First-principles data

HSE06 + spin-orbit coupling run on Zn2Cd2TeSe3 (space group C2), free carriers (electrons) finished: peak thermoelectric power factor per relaxation time at 300 K = 1.4 ×10¹⁰ W/(m K² s), peak thermoelectric power factor per relaxation time at 600 K = 3.8 ×10¹⁰ W/(m K² s), peak thermoelectric power factor per relaxation time at 900 K = 6.8 ×10¹⁰ W/(m K² s)